Simulation summary

## Ge–Tl pair (neutral atoms, isolated), lowest electronic state found, classical scattering by the repulsive part of the potential, by centre-of-mass energy
scalar-relativistic ωB97M-V results
remark: not checked against measurements
transport cross-section σtr at E = 100 eV: 4.88 Å²
transport cross-section σtr at E = 300 eV: 3.19 Å²
transport cross-section σtr at E = 1000 eV: 1.81 Å²
transport cross-section σtr at E = 3000 eV: 0.998 Å²

## wurtzite GaN in P63mc, Cu on Ga's site, net spin 2 μB at charge 0 and 1 μB at charge -1
r2SCAN results
remark: such values missed their lab check
spectral width of the emission at T = 0 K (h⁺ capture, initial q = -1): 0.33 eV

## (31-43) boundary between twin-related grains of close-packed hexagonal Hf
r2SCAN results
remark: this method missed its lab check; may depend on the cell's size
grain-boundary energy γGB: 0.919 J m-2
Vxs/A: 0.18 Å

## wz-GaN:Zn,Si with 8.33% Zn and 8.33% Si as percentages of all cation sites, (0001) film at -2% biaxial strain, one quasi-random Ga40Zn4Si4N48 cell, single domain
r2SCAN results
remark: not checked against measurements
stiffness matrix element C11: 391 GPa
stiffness matrix element C12: 162 GPa
stiffness matrix element C13: 105 GPa
stiffness matrix element C33: 432 GPa
stiffness matrix element C44: 92 GPa

## amorphous InGaZnO₄, In atom (with a share of the trapped electrons; neighbours O at 2.14, 2.16, 2.28 and 2.58 Å; nearest metal Zn at 2.55 Å; 3.28 Å from the defect) at interstitial H (charge -1; as a hydroxyl; nearest metals Zn at 2.5 Å, Ga at 2.6 Å, Ga at 2.6 Å, Zn at 2.7 Å and In at 3.0 Å)
r2SCAN results
remark: such values missed their lab check, which had only other elements; a learned potential made the glass; it may ionize in a larger cell; metals trap two of the electrons, and in HSE06 such forms are almost never as stable as charge +1; includes a lasting rearrangement of the glass
¹¹⁵In nuclear quadrupole coupling constant (C_Q): -371 MHz
electric field gradient asymmetry parameter: 0.62

## bare Ru(0001) vs. a-HfO₂ (6.7 OH/nm²), initial uptake of tetrakis(dimethylamido)hafnium after the inhibitor hexamethyldisilazane (100 Pa; a full layer wherever it stays), precursor at 10 Pa
transition-state theory on r²SCAN+rVV10 (no better than guessing on published processes) results
remark: this method missed its lab check on sticking probabilities; first steps on ideal surfaces, not a film's selectivity; one patch of a glass that a learned potential made; this approach missed its lab check on selectivity
log10 of the relative uptake rate on Ru(0001) versus HfO₂ at 150 °C: -5.3
log10 of the relative uptake rate on Ru(0001) versus HfO₂ at 250 °C: -6.3
log10 of the relative uptake rate on Ru(0001) versus HfO₂ at 350 °C: -7.0

## antipolar orthorhombic (Pbca) ZrO2 with Mg on 3.12% of the cation sites and compensating vacancies on 1.56% of the O sites, clamped to the polar phase's (001) plane at -2% biaxial strain, in its own lowest orientation, one quasi-random Zr31MgO63 cell
r²SCAN+rVV10 results
remark: not checked against measurements
pseudocubic short-axis length: 4.957 Å
pseudocubic lattice parameter bpc, with apc ≤ bpc ≤ cpc: 5.156 Å
length of the longest pseudocubic cell edge: 5.263 Å

## AuAl2 in Fm-3m, O migration by the interstitial mechanism
PBEsol on rescaled r²SCAN geometries results
remark: not checked against measurements
classical energy barrier to three-dimensional migration (no ZPE): 0.15 eV
3D diffusion barrier with r2SCAN zero-point correction: 0.13 eV

## the gas-phase dissociative ionization e⁻ + SiMeI2 → SiI2 + CH3⁺ + 2 e⁻
CCSD(T)//ωB97X-D3(BJ) results
remark: not checked against measurements
minimum energy thermochemically required for the reaction at 0 K: 11.89 eV

## vacancy-compensated Lu-doped Pca2₁ Hf₀.₅Zr₀.₅O₂, Lu on 6.25% of cation sites and vacancies on 1.56% of O sites, (001) film at 0% biaxial strain, one quasi-random Hf15Zr15Lu2O63 cell, single domain, axis 1 the long one and 3 along the polarization as counted from fluorite
r2SCAN results
remark: not checked against measurements
out-of-plane d33,f of a substrate-clamped film: -3.07 pm/V

## amorphous In-Ga-Zn oxide (In:Ga:Zn = 1:3:2), O atom (bonded to 2 In and 2 Zn at 1.95 to 2.14 Å), defect-free, quenched sample 2
r2SCAN results
remark: such values missed their lab check; a learned potential made the glass
¹⁷O C_Q: -2.23 MHz
electric field gradient asymmetry parameter: 0.72

## clean C54-type TiSi₂(001) in comparison with amorphous SiO₂ at a surface OH concentration of 4.1 per nm², initial uptake of MoCl5 with no inhibitor, precursor at 10 Pa
transition-state theory on r²SCAN+rVV10 (no better than guessing on published processes) results
remark: this method missed its lab check on sticking probabilities; first steps on ideal surfaces, not a film's selectivity; one patch of a glass that a learned potential made; the slab has a lower form; this approach missed its lab check on selectivity; uptake on SiO2 may be too low; uptake on TiSi2(001) may be too high
log₁₀ of the uptake selectivity ratio, TiSi₂(001) over SiO₂, at 250 °C: 1.0
log₁₀ of the uptake selectivity ratio, TiSi₂(001) over SiO₂, at 400 °C: 1.8
log₁₀ of the uptake selectivity ratio, TiSi₂(001) over SiO₂, at 550 °C: 2.2

## amorphous oxide of In and Zn in the atomic ratio 1:3, O atom (bonded to 1 In and 2 Zn; to 1 In and 3 Zn without the defect; 3.06 Å from the defect) at an O vacancy holding one H (charge +1; as H on metal; the missing O was bonded to 3 In and 1 Zn; nearest metals Zn at 2.0 Å, In at 2.1 Å, In at 2.2 Å, In at 2.7 Å and Zn at 2.8 Å)
r2SCAN results
remark: such values missed their lab check; a learned potential made the glass
¹⁷O C_Q: 4.63 MHz
electric field gradient asymmetry parameter: 0.31

## an isolated pair of neutral Sn and Pb atoms, lowest electronic state found, head-on collision, by centre-of-mass energy
scalar-relativistic ωB97M-V results
remark: not checked against measurements; lacks spin-orbit coupling, which matters here
minimum interatomic separation R_min in a collision at 1 eV: 2.133 Å
minimum interatomic separation R_min in a collision at 3 eV: 2.017 Å
minimum interatomic separation R_min in a collision at 10 eV: 1.803 Å
minimum interatomic separation R_min in a collision at 30 eV: 1.563 Å
minimum interatomic separation R_min in a collision at 100 eV: 1.286 Å

## methylated amorphous SiO2 (a model of SiOCH), with 2.8 Si-CH3 and 1.4 OH per nm², carrying the product of O-H* + RuCpEt(CO)2 → O-RuEt(CO)2* + CpH, H2 adsorbed, 1.45 nm² cell
r²SCAN+rVV10 results
remark: one patch of a glass that a learned potential made; the adsorbed molecule has a nearly broken bond; the slab may have a lower form
Δμ per cell on adsorption (positive for positive end outward): 0.26 e Å
adsorption-energy ZPE correction: 0.12 eV
harmonic adsorption entropy at 250 °C and 1 bar: -128 J/(mol K)

## substitutional Sn on the Ga site in freestanding GaTe monolayer
HSE06 results
remark: such sites, shapes and spins missed their lab check
net spin magnetic moment (q = +1): 0.0 μ_B
nearest-neighbor Sn–Ga distance in charge state +1: 2.67 Å
q_Bader(Sn), charge state +1: 0.59 e
net spin magnetic moment (q = 0): 1 μ_B
nearest-neighbor Sn–Ga distance in charge state 0: 2.74 Å
q_Bader(Sn), charge state 0: 0.56 e

## a-HfO₂, reaction Hf-O + H2 → Hf-H + H-O of one molecule with one Hf-O bond, at one 2.2 Å bond picked as typical, with the attacked Hf bonded to 8 O, and the leaving O to 3 Hf at angles of 103° and 144° to the bond
r²SCAN+rVV10 results
remark: barely checked against measurements; a learned potential made the glass; other bonds change too; probably about 0.2 eV too low, to judge by coupled cluster on molecules; the search is unsure in glasses with a metal; includes the molecule's move from another atom, where it may react more easily; the attacked bond doesn't fully break; a higher saddle may lie on the way
activation energy relative to the molecule's lowest-energy state next to the bond: 2.27 eV

## cubic hafnium(IV) carbide in Fm-3m, solute Cu atoms, rich limits set by the pure elements or spontaneous vacancies, ignoring other compounds
r2SCAN results
remark: this method missed its lab check; this route is in doubt
equilibrium activation energy for diffusion by the Hf vacancy mechanism, relative to its most stable site (Hf-rich limit): 14.63 eV
activation energy for Hf-vacancy-mediated diffusion at equilibrium under C-rich conditions, referenced to the most stable site: 10.29 eV

## gaseous SnF, name: tin monofluoride
B2GP-PLYP-D3(BJ)//ωB97X-D3(BJ) results
remark: not checked against measurements
IP_vert: 7.27 eV
ionization energy (adiabatic): 7.21 eV
VEA: 0.97 eV
EA_adiab: 1.05 eV
first VDE of the corresponding monoanion: 1.10 eV

## hexagonal TaZn₂ in P6₃/mmc, r2SCAN structure
LAK + Boltzmann transport with a constant mean free path results
remark: the same calculation in r2SCAN missed its lab check; the mean Hall coefficient's sign depends on the scattering that is assumed
normal Hall coefficient at 295 K (low field along a, negative for n-type conduction): 7.30 ×10⁻¹⁰ m³/C
normal Hall coefficient at 295 K in a weak magnetic field parallel to c (negative for n-type conduction): -3.14 ×10⁻¹⁰ m³/C
low-field ordinary Hall constant at 295 K, averaged over field directions (positive if hole-like): 3.82 ×10⁻¹⁰ m³/C

## gaseous SiMe3(OAc), name: (acetato)trimethylsilane
ωB97M-V//ωB97X-D3(BJ) results
remark: the ion is at best metastable
C(2p) character of the attached electron's orbital at the anion's equilibrium geometry: 47 %
O(2p) character of the attached electron's orbital at the anion's equilibrium geometry: 28 %
C(2s) character of the attached electron's orbital at the anion's equilibrium geometry: 8 %
H(1s) character of the attached electron's orbital at the anion's equilibrium geometry: 7 %
weight of the relaxed anion's excess-electron orbital outside the span of the occupied free-atom shells: 6 %
rms radius of the anion orbital holding the extra electron after geometry relaxation: 1.8 Å

## amorphous oxide of In and Ga in the atomic ratio 2:1, O atom (neighbours In at 2.08 Å (which has 5 O), In at 2.10 Å (6 O), In at 2.24 Å (6 O); 2.49 Å from the defect) at an O vacancy (charge 0; the missing O was bonded to 4 In; nearest metals In at 1.9 Å, In at 2.1 Å, In at 2.2 Å, In at 2.6 Å and In at 3.6 Å)
r²SCAN ΔSCF results
remark: not checked against measurements; a learned potential made the glass; it may ionize in a larger cell
O 1s core-level binding energy shift relative to the O average in the defect-free film: -0.25 eV

## F atom loss from gaseous RuF₂(CO)₄ to form RuF(CO)₄
ωB97M-V//ωB97X-D3(BJ) results
remark: not checked against measurements
BDE(0 K): 3.99 eV

## Cl_O in orthorhombic Hf₀.₅Zr₀.₅O₂ between TiN(111) electrodes with 5.6 extra O per nm², 7.3 Å from the electrode's outer plane at interface 1, in the orthorhombic Hf0.5Zr0.5O2, at a site bonded to 2 Hf + 1 Zr, 6.3×10¹³ per cm²
r2SCAN results
remark: one site in one model; the oxide holds a little charge at the Fermi level
defect charge q for the Fermi level at that of the electrode: -1 e